Simulation summary

When a (001)-oriented Pt4Sn surface (space group Imma) (7.3 Å film) is calculated with r²SCAN+SOC (remark: doubtful: it includes the strain energy of another functional's geometry), the surface energy is 1.7 J/m2. We ran HISS on a (010)-oriented YWO4 surface (space group C2/c) (5.5 Å film) (remark: doubtful: it includes the strain energy of another functional's geometry) and found that its surface energy is 0.8 J/m2. We ran HSE12s on the (100) surface of HfTi2Si2 (space group P4/mbm) (10.3 Å film) (remark: doubtful: it includes the strain energy of another functional's geometry) and found that its surface energy is 2.6 J/m2. We ran LDA on a (100)-oriented W3CrB4 surface (space group Imm2) (7.7 Å film) (remark: doubtful: it includes the strain energy of another functional's geometry) and found that its surface energy is 4.3 J/m2. When a (110)-oriented TaNi2Al3 surface (space group P4/mmm) (6.1 Å film) is calculated with WC (remark: doubtful: it includes the strain energy of another functional's geometry), the surface energy is 2.2 J/m2. When a (101)-oriented Ta4Pt5Zn surface (space group P4/mmm) (5.6 Å film) is calculated with r²SCAN+SOC (remark: doubtful: it includes the strain energy of another functional's geometry), the surface energy is 2.5 J/m2. We ran MACE-MPA-0 (machine-learned potential) on the (11-20) surface of K4ZnSb2 (space group R-3m) (8.9 Å film) and found that its surface energy is 0.3 J/m2. When a (010)-oriented HfIn2 surface (space group Cmmm) (20.2 Å film) is calculated with r²SCAN+SOC (remark: doubtful: it includes the strain energy of another functional's geometry), the surface energy is 1.2 J/m2. We ran MACE-MPA-0 (machine-learned potential) on a (100)-oriented SrCrNiP2 surface (space group I-4m2) (3.8 Å film) and found that its surface energy is 1.1 J/m2. We ran r²SCAN+SOC on the (11-20) surface of Al5As2Sb3 (space group R3m) (4.2 Å film) (remark: doubtful: it includes the strain energy of another functional's geometry) and found that its surface energy is 0.5 J/m2. When a (110)-oriented Ti7Mn2 surface (space group C2/m) (11.5 Å film) is calculated with r²SCAN-L (remark: doubtful: it includes the strain energy of another functional's geometry), the surface energy is 2.2 J/m2. When a (101)-oriented Ta4CoAl surface (space group P4/mcc) (7.8 Å film) is calculated with LDA (remark: doubtful: it includes the strain energy of another functional's geometry), the surface energy is 2.9 J/m2. When a (100)-oriented CaAg3In surface (space group I4mm) (4.1 Å film) is calculated with PET-OMAD-S (machine-learned potential), the surface energy is 0.8 J/m2. When a (001)-oriented MnAlSi surface (space group P4/nmm) (11.4 Å film) is calculated with SevenNet-l3i5 (machine-learned potential), the surface energy is 0.8 J/m2. We ran HSE06 on a (100)-oriented Sc3Zn7Ga2 surface (space group C2/m) (4.2 Å film) (remark: doubtful: it includes the strain energy of another functional's geometry) and found that its surface energy is 1.1 J/m2. When a (010)-oriented CaRhZn surface (space group Pnma) (8.7 Å film) is calculated with SevenNet-0 (machine-learned potential), the surface energy is 1.0 J/m2. We ran SevenNet-l3i5 (machine-learned potential) on a (10-10)-oriented AgCuAl3 surface (space group P-3m1) (11.0 Å film) and found that its surface energy is 1.1 J/m2. We ran MACE-MPA-0 (machine-learned potential) on a (110)-oriented TiGeO4 surface (space group C2/m) (10.5 Å film) and found that its surface energy is 0.6 J/m2. We ran SCAN+rVV10 on a (010)-oriented BeCdSe2 surface (space group Pmc21) (7.0 Å film) (remark: doubtful: it includes the strain energy of another functional's geometry) and found that its surface energy is 0.5 J/m2. When a (100)-oriented MgPdGa surface (space group I4mm) (8.1 Å film) is calculated with PBEsol, the surface energy is 1.4 J/m2. We ran r2SCAN on the (10-11) surface of AlB2-type ZrB2 (space group P6/mmm) (12.9 Å film) and found that its surface energy is 2.9 J/m2. When a (111)-oriented L1₂-ordered Pd3Ag surface (6.8 Å film) is calculated with HSE06 (remark: doubtful: it includes the strain energy of another functional's geometry), the surface energy is 1.2 J/m2. We ran PBEsol on the (10-10) surface of Ca2Mg3Ag (space group P63/mmc) (15.8 Å film) and found that its surface energy is 0.7 J/m2. When a (110)-oriented LaScPd2 surface (space group P4/mmm) (4.8 Å film) is calculated with HSE06 (remark: doubtful: it includes the strain energy of another functional's geometry), the surface energy is 0.8 J/m2.